Calculated properties

[HSE12] AlB2P2As (I-4m2), (100) surface, 3.4 Å film: calculated VBM–CBM gap = 2.16 eV
[HSE06] AlY3Se2 (Immm), (001) surface plane, film thickness 12.7 Å: calculated VBM–CBM gap = 0.00 eV
[HISS] Sn4Co2Rh2SrBa (Imma): calculated VBM–CBM gap = 0.00 eV
[HSE03] Al2Mg5Ca (C2/m): calculated VBM–CBM gap = 0.00 eV
[LDA] GaZn2Rh (P63/mmc), (0001) surface plane, film thickness 11.9 Å: calculated VBM–CBM gap = 0.00 eV
[r2SCAN] Ga2CuAsSe2 (Cmc21), (010) surface plane, film thickness 10.3 Å: calculated VBM–CBM gap = 1.10 eV
[PBEsol] NiBaGe, (001)-cut slab, ca. 8 Å thick, in the ordered crystal's own setting, outermost Ge sites occupied by Si: calculated VBM–CBM gap = 0.00 eV
[HSE06] wurtz-stannite CdCu2SiS4: calculated VBM–CBM gap = 2.37 eV [measured: band gap 2.45 eV (orthorhombic)]
[HSE12] AlInSc2N4 (P4/mmm), (110) surface plane, film thickness 4.4 Å: calculated VBM–CBM gap = 1.80 eV
[MN12-SX] TaSrNO2 (Pmc21): calculated VBM–CBM gap = 2.32 eV [measured: TaSrNO2 (perovskite, I4/mcm): optical gap 2.1 eV (powder, 298 K, diffuse reflectance onset)]
[vdW-DF2] AlCu5Ni6 (Immm), (001) surface plane, film thickness 5.3 Å: calculated VBM–CBM gap = 0.00 eV
[PBEsol] Pd6ZnSi (I4/mmm), (100) surface, 4.0 Å film: calculated VBM–CBM gap = 0.00 eV
[LDA] Au4RhY5 (P4/mmm), (110) surface plane, film thickness 7.5 Å: calculated VBM–CBM gap = 0.00 eV
[rSCAN] In2AgSbSe2 (I-4m2): calculated VBM–CBM gap = 0.00 eV
[r2SCAN] Nb6CN2 (P-31m), (10-10) surface plane, film thickness 4.6 Å: calculated VBM–CBM gap = 0.00 eV
[HSE06] GaHf2C (P63/mmc), (11-20) surface plane, film thickness 6.5 Å: calculated VBM–CBM gap = 0.00 eV